We ran HSE06 on r²SCAN geometries on C-doped AlP (F-43m, 6.25% of P sites substituted, 1.5×10²¹ cm⁻³) (neutral dopants in a periodic supercell, undoped r2SCAN lattice parameters, without SOC) (remark: this method missed its lab check) and found that its optical effective mass of the valence-band holes is 0.643 mₑ and its Drude plasma frequency is 1.81 eV. When Ca-doped GaAs (F-43m, 6.25% of Ga sites substituted, 1.4×10²¹ cm⁻³) (neutral dopants in a periodic supercell, undoped r2SCAN lattice parameters, without SOC) is calculated with r2SCAN (remark: the same calculation in HSE06 missed its lab check; the mass is rough, as the band is strongly mixed), the optical effective mass of the valence-band holes is 0.702 mₑ and the Drude plasma frequency is 1.64 eV. When cubic BN (F-43m) doped with Be on 3.12% of the B sites (2.7×10²¹ cm⁻³) (neutral dopants in a periodic supercell, undoped r2SCAN lattice parameters, without SOC) is calculated with HSE06 on r²SCAN geometries (remark: this method missed its lab check), the optical effective mass of the valence-band holes is 0.722 mₑ and the Drude plasma frequency is 2.25 eV. When Be-doped BP (F-43m, 6.25% of B sites substituted, 2.7×10²¹ cm⁻³) (neutral dopants in a periodic supercell, undoped r2SCAN lattice parameters, without SOC) is calculated with LAK on r²SCAN geometries (remark: the same calculation in HSE06 missed its lab check), the optical effective mass of the valence-band holes is 0.458 mₑ and the Drude plasma frequency is 2.84 eV. We ran r2SCAN on Zn-doped GaP (F-43m, 6.25% of Ga sites substituted, 1.5×10²¹ cm⁻³) (neutral dopants in a periodic supercell, undoped r2SCAN lattice parameters, without SOC) (remark: the same calculation in HSE06 missed its lab check) and found that its optical effective mass of the valence-band holes is 0.490 mₑ and its Drude plasma frequency is 2.08 eV. When heavily Mg-doped InAlP$_{2}$ (P-4m2) with 6.25% substitution on the Al sublattice (6.8×10²⁰ cm⁻³) (chemically ordered alloy, periodic neutral impurities, r2SCAN lattice of the undoped host, spin-orbit coupling neglected) is calculated with TASK on r²SCAN geometries (remark: the same calculation in HSE06 missed its lab check), the optical effective mass of the valence-band holes is 0.667 mₑ and the Drude plasma frequency is 1.19 eV. When Be-doped GaP (F-43m, 6.25% of Ga sites substituted, 1.5×10²¹ cm⁻³) (neutral dopants in a periodic supercell, undoped r2SCAN lattice parameters, without SOC) is calculated with LAK on r²SCAN geometries (remark: the same calculation in HSE06 missed its lab check), the optical effective mass of the valence-band holes is 0.519 mₑ and the Drude plasma frequency is 2.02 eV. When heavily doped Si (Fd-3m) with Be substituting for 0.781% of the host atoms (3.9×10²⁰ cm⁻³) (neutral dopants in a periodic supercell, undoped r2SCAN lattice parameters, without SOC) is calculated with r2SCAN (remark: the same calculation in HSE06 missed its lab check; the mass is rough, as the band is strongly mixed), the optical effective mass of the valence-band holes is 0.392 mₑ and the Drude plasma frequency is 1.65 eV.